With ωB97M(2)//PBE0-D3(BJ), we obtain for the gas-phase reaction [B(OH)3]2 → 2 B(OH)3 (remark: not checked against measurements; the dimer is a loose pair) a ΔH$_{diss}$(298 K) of 39.5 kJ/mol.
Calculations on polar orthorhombic (Pca21) HfO2 with uncompensated vacancies on 6.25% of the O sites (stress-free, Hf32O60 cell, single domain, axis 1 the long one and 3 along the polarization as counted from fluorite) with r2SCAN+rVV10 (remark: not checked against measurements) yield a piezoelectric tensor element e33 of -2.00 C/m², a piezoelectric tensor element e31 of -1.34 C/m², a piezoelectric tensor element e32 of -1.46 C/m², a piezoelectric tensor element e15 of -0.12 C/m² and a piezoelectric tensor element e24 of 0.68 C/m².
Calculations on the aqueous cleavage of the Si-Ge bond of Si(GeH3)(OH)2-GeH3 (a cluster model of SiGe) by water (helped by HF) (3 further explicit waters, etchant at 1 mol/L, an alternative to the lowest path found, associative path) with r2SCAN-D4/SMD//B3LYP-D4 (remark: this method missed its lab check; ωB97M-V's barriers for Ge and SiGe are far above those from measured etch rates) yield a maximum Gibbs energy rise from the reactants or any minimum to a later transition state at 25 °C of 80.4 kJ/mol.
With transition-state theory on ωB97M-V//r2SCAN+rVV10, we obtain for the reaction Mo(CO)6 → MoC6O6(NH2)* (in which the surface's Si-N bond parts, with what it took from the surface in brackets) at a full inhibitor layer of acetic acid (bound by AcOH + NH2* → C2H3O2* + NH3; 4.3 per nm²), less one molecule per cell, on amorphous Si$_3$N$_4$ with 4.3×10¹⁴ cm⁻² NH$_2$ and 4.3×10¹⁴ cm⁻² NH (1.16 nm² supercell, gas pressure 10 Pa) (remark: not checked against measurements; its edge-sharing tetrahedra may be unusually reactive; one patch of a glass that a learned potential made; the slab has a lower form; with estimated vibrations) a lg(k/s⁻¹) for the reaction starting from the adsorbed state, 250 °C of -5.0.
Calculations on P(OEt)3 adsorbed on α-cristobalite SiO2(101) with 4.9 single silanols per nm² (not dissociated, surface concentration 0.61E14 cm-2) with r2SCAN+rVV10 yield a net Bader charge of the adsorbate of 0.06 e and a shift in the local vacuum level above the surface upon adsorption of -0.69 eV.
Calculations on Ce-doped monoclinic ZrO$_2$ (P21/c) with 6.25% of cation sites substituted (in-plane lattice fixed to the polar phase's (111) plane at +3% biaxial strain, most stable orientation of this phase, one Zr$_{30}$Ce$_2$O$_{64}$ special quasirandom structure) with r2SCAN+rVV10 yield an average effective coordination number of Ce of 6.6, an average bond length l$_{av}$ of Ce of 2.259 angstrom, an average effective coordination number of Zr of 6.7, an average bond length l$_{av}$ of Zr of 2.148 angstrom, an average effective coordination number of O of 3.4 and an average bond length l$_{av}$ of O of 2.151 angstrom.
Calculations on the reaction SiI3CH2CHCH2* → SiI2CH2CHCH2* + I* on Si-terminated IrSi(011) (axes b < a < c) with harmonic transition-state theory on RPBE//rev-vdW-DF2 (remark: the reactant is unbound in this method, so this means little) yield a log10 k$_{fwd}$ (s⁻¹) at 200 °C of 7.4, a log10 k$_{fwd}$ (s⁻¹) at 300 °C of 8.4 and a log10 k$_{fwd}$ (s⁻¹) at 400 °C of 9.0.
Calculations on substitutional F on the O site in amorphous Ga-Zn-O (Ga:Zn = 1:1) (for E$_F$ at the conduction band minimum and ½F$_2$ and ½O$_2$ reservoirs, at the oxygen site formerly bound to gallium at 1.92 and 1.96 Å and zinc at 2.00 and 2.21 Å) with HSE06 (relaxed in HSE06) (remark: a learned potential made the glass; not checked against measurements; one site in one model) yield a formation energy in charge state +1 of -0.19 eV.
With RPBE//rev-vdW-DF2, we obtain for SiH$_3$* on Ni–Si-terminated NiSi(111) with 1.9 preadsorbed Cp groups per nm² (slab area 1.54 × 10⁻¹⁴ cm² per cell) (remark: the same calculation in rev-vdW-DF2 missed its lab check on clean surfaces; the clean surface's cell may differ in width) a ΔE$_{ads}$ relative to the clean surface (positive = weaker adsorption) of -0.02 eV.
With r2SCAN on HSE06 geometries, we obtain for phosphorus substituting for aluminum in α-aluminium oxide (charge +1, spin 1/2, about C3 symmetry, nucleus: O with 4 Al at 1.85 to 2.00 Å, 4.15 Å from the atom with the most spin, mean of 3 alike) (remark: this charge is never the stable one) an eQV_zz/h at the ¹⁷O nucleus of 2.49 MHz and a Voronoi atomic spin population ρ of 0.004 electrons.
With DFT-PBEsol, we obtain for hexagonal Laves phase MgIr$_2$ (r2SCAN-relaxed structure) a ρ₀λ product along a (constant mean free path approximation) of 11.0 ×10⁻¹⁶ Ω m², a (ρ₀λ)_c, constant mean free path of 11.1 ×10⁻¹⁶ Ω m² and a ρλ product (constant mean free path, from the direction-averaged conductivity) of 11.0 ×10⁻¹⁶ Ω m².
Calculations on an isolated pair of neutral Lu and Hf atoms (lowest electronic state found, spin-unrestricted) with scalar-relativistic r2SCAN (remark: spin-contaminated, so the true ground state's may differ) yield a number of unpaired electrons (n$_α$ − n$_β$) at r = 0.4 Å of 1 and a number of unpaired electrons (n$_α$ − n$_β$) at r = 0.45 Å of 1.
Calculations on the reactant complex of the gas-phase reaction HfCp2Cl2 + C6H5OH → Hf(OC6H5)CpCl2 + CpH (singlet; second reactant: a molecular model of a phenolic hydroxyl; surface modeled: an oxidised carbon mask, or a resist) with ωB97X-D3(BJ) yield a hafnium–carbon distance for the bond that the reaction cleaves of 2.47 angstrom, a Mayer bond order of the reaction's scissile Hf–C bond of 1.88, a hydrogen–oxygen distance for the bond that the reaction cleaves of 0.97 angstrom, a Mayer bond order of the reaction's scissile H–O bond of 0.94, a hafnium–oxygen distance for the bond that the reaction forms of 4.68 angstrom and a Mayer bond order (MBO) of the Hf–O bond created during the reaction of 0.00.
Calculations on the reaction O-H* + Ru(C6H6)(chd) → O-Ru(C6H6)(chd·H)* (Ru(C6H6)(chd) = (benzene)(1,3-cyclohexadiene)ruthenium) on amorphous TiO2 with 4.1 OH per nm² (1.46 nm² cell, gas at 10 Pa) with transition-state theory on r2SCAN+rVV10 (remark: this method missed its lab check on sticking probabilities; a lower path may exist; one patch of a glass that a learned potential made; the product can fall back, so it assumes a further step that takes 1 s) yield a log10 of the net rate per site in s⁻¹ at 150 °C, ignoring competing reactions of 0.4, a log10 of the net rate per site in s⁻¹ at 250 °C, ignoring competing reactions of -2.7, a log10 of the net rate per site in s⁻¹ at 350 °C, ignoring competing reactions of -4.8 and a log10 of the net rate per site in s⁻¹ at 450 °C, ignoring competing reactions of -6.2.
Calculations on P21/c HfO$_2$ with 6.25% of the cations replaced by La and 6.25% by Ta (in-plane lattice fixed to the polar phase's (001) plane at +2% biaxial strain, most stable orientation of this phase, one Hf$_{28}$La$_2$Ta$_2$O$_{64}$ special quasirandom structure) with DFT (LDA) (remark: not checked against measurements) yield a min(a$_{pc}$, b$_{pc}$, c$_{pc}$) of 5.104 angstrom, a pseudocubic lattice parameter b$_{pc}$, with a$_{pc}$ ≤ b$_{pc}$ ≤ c$_{pc}$ of 5.117 angstrom and a longest pseudocubic axis of 5.307 angstrom.
Calculations on the gas-phase reaction B(iBu)3 → BH(iBu)2 + Me2C=CH2 with r2SCAN-D4//PBE0-D3(BJ) (remark: not checked against measurements) yield a reaction enthalpy ΔH$_r$ at T = 298 K of 113.9 kJ/mol.
Calculations on the reaction [C2H5O]* + Hf(NMe2)4 → NMe2* + [C2H5O]Hf(NMe2)3 (Hf(NMe2)4 = tetrakis(dimethylamido)hafnium) at a full inhibitor layer of ethanol (bound by EtOH → C2H5O* + ½ H2; 5.9 per nm²), less one molecule per cell, on bare Mo(110) (1.54 nm² cell) with rev-vdW-DF2//r2SCAN+rVV10 (remark: not checked against measurements; the reference layer relaxed to a lower form; the separated products may be too high) yield a reaction energy to the fully separated products, referenced to the separated reactants of 0.35 eV.
With DFT-r2SCAN, we obtain for N on O's site in amorphous In-Ga-Zn oxide (In:Ga:Zn = 3:1:2) (at an O site originally bonded to Zn at 1.94 Å, Ga at 1.95 Å, Zn at 2.06 Å, In at 2.24 Å, Fermi level at the conduction band minimum, against ½N2 and ½O2) (remark: a learned potential made the glass; not checked against measurements, and a related check on crystals missed; a single hole may be bound too weakly; one site in one model; may include the glass's own relaxation) a formation energy in charge state 0 of 4.46 eV.
With r2SCAN+rVV10, we obtain for SiMe(NMe2)3 adsorbed on bare Cu(111) (not dissociated, surface concentration 1.14E14 cm-2) a slab deformation energy of 0.20 eV, an adsorbate deformation energy of 0.74 eV, an adsorbate-slab interaction energy, excluding deformation energies of -1.91 eV and a nonlocal dispersion component of E$_{ads}$ of -0.88 eV.
With ωB97M-V//ωB97X-D3(BJ), we obtain for the gas-phase dissociation Ti(CH2SiMe3)Cl3 → Ti(CH2SiMe3)Cl2 + Cl (remark: not checked against measurements) a bond dissociation energy D_0 of 4.05 eV.
Calculations on the etch step (*Si)2(*SiI)SiI + I2(g) → (*Si)(*SiI)SiI2 + *SiI (I2 breaking the Si-Si back bond) on I-terminated Si(100)-(2×1) (one I per dimer atom) (simulation box with 1.18 nm² in-plane area) with HSE06-D3(BJ)//r2SCAN+rVV10 (remark: r2SCAN+rVV10 missed its lab check on barriers; a higher saddle may lie on the way; a lower path may exist; includes the strain of a crowded layer) yield an activation energy from the adsorbed state of 2.49 eV, an energy of the transition state with respect to the infinitely separated reactants of 2.08 eV and a reverse activation barrier measured from an intermediate state of 0.63 eV.
Calculations on Si-doped monoclinic Hf$_{0.5}$Zr$_{0.5}$O$_2$ (P21/c) with 18.8% of cation sites substituted (fully relaxed, single Hf$_{13}$Zr$_{13}$Si$_6$O$_{64}$ SQS) with r2SCAN+rVV10 (remark: not checked against measurements; the monoclinic phase is strongly distorted) yield a min(a$_{pc}$, b$_{pc}$, c$_{pc}$) of 5.032 angstrom, a pseudocubic lattice parameter b$_{pc}$, with a$_{pc}$ ≤ b$_{pc}$ ≤ c$_{pc}$ of 5.043 angstrom and a longest pseudocubic axis of 5.332 angstrom.
Calculations on the gas-phase dissociation InEt2(hmds) → InEt2 + hmds (hmds: bis(trimethylsilyl)amido) with PBE0-D3(BJ)//ωB97X-D3(BJ) (remark: not checked against measurements) yield a bond dissociation energy D_0 of 3.50 eV.
Calculations on a t-HfO$_2$ (001) slab in vacuum (P42/nmc, 6 cation layers) (hkl in the 3.6 × 3.6 × 5.2 Å cell setting, 2 NH$_3$/25 Å² adsorbed on each face) with PBEsol on r2SCAN+rVV10 geometries (remark: not checked against measurements; it may have no barrier to the lower form; sensitive to the arrangement of H; only metastable) yield a vacuum-level difference ΔE$_{vac}$ between the two sides (absolute value) of 0.01 eV.